DFT results

r2SCAN on HSE06 geometries gives Cr on the Si site in beta-Si3N4 (charge -1, spin 3/2, about Cs symmetry, nucleus: Si with 4 N at 1.68 to 1.74 Å, 3.1 Å from the atom with the most spin) a net spin within the atom's Voronoi cell of 0.013 electrons. rev-vdW-DF2 predicts that BCl3(ads) on Mo(110) (remark: this method missed its lab check on binding energies) has a ΔG of adsorption at 200 °C and a pressure of 10 Pa, harmonic adsorbate model of -0.91 eV, a ΔG of adsorption at 300 °C and a pressure of 10 Pa, harmonic adsorbate model of -0.66 eV and a ΔG of adsorption at 400 °C and a pressure of 10 Pa, harmonic adsorbate model of -0.41 eV. r2SCAN gives Ni on the Si site in WSi2 (I4/mmm) (remark: not checked against measurements; may not be converged with the cell's size) a Ni impurity formation energy, referenced to bulk Ni and bulk Si of 1.20 eV. r2SCAN+rVV10 gives Pt(MeCp)Me3 adsorbed on Si0.5Ge0.5(100)-(2×1), with one Cl on each dimer atom (coverage 0.82 per nm², intact) (remark: one random arrangement of the alloy) a minimum nonbonded H(ads)···Cl(surf) distance of 2.82 Å and a maximum adsorption-induced Pt–C bond length change of 0.021 Å. LAK on r2SCAN geometries predicts that a Zn atom (bonded to 5 O at 1.92 to 2.44 Å) in amorphous form of InGaZnO4 (defect-free, quenched sample 7) (remark: such values missed their lab check; a learned potential made the glass) has a QCC C_Q for Zn-67 of -28.1 MHz. HSE06 gives interstitial B in monoclinic HfO2 (P21/c) (charge +2, spin 1/2, about C1 symmetry, nucleus: O with 4 Hf at 2.11 to 2.26 Å, 3.01 Å from the atom with the most spin) (remark: this charge is never the stable one) an oxygen-17 hyperfine interaction tensor eigenvalue closest to zero of -9.37 MHz, an oxygen-17 hyperfine interaction tensor eigenvalue with the middle absolute value of -9.44 MHz, a principal component of A(¹⁷O) with the largest absolute value of -29.4 MHz and a core-polarization contribution to the ¹⁷O isotropic hyperfine coupling constant of 5.18 MHz. r2SCAN-D4//ωB97X-D3(BJ) gives the gas-phase electron-impact dissociative ionization e + Nb(SiH3)F4 → NbF4⁺ + SiH3 + 2e (remark: not checked against measurements) a thermochemical onset at 0 K of 9.79 eV. LC-ωPBE-D3(BJ)/SMD//B3LYP-D4 predicts that the aqueous cleavage of the Hf-O bond of Hf(OH)3-OHf(OH)3 (a cluster model of HfO2) by H2PO4⁻ (3 further explicit waters, etchant at 1 mol/L, a path on which the metal first binds the new group) (remark: this method missed its lab check; the change with temperature is unreliable; the metal has fewer neighbors than in many solids, so may react far more easily than its film; the metal may hold too few waters; ωB97M-V's barriers on metals are below measured ones; forms with a further bridge, which can be much lower, were left out) has a log10 of the reaction rate per bond in 1/s from the Eyring equation at 80 °C with 1 M etchant of 2.1 and a log10 of the reaction rate per bond in 1/s from the Eyring equation at 160 °C with 1 M etchant of 3.8.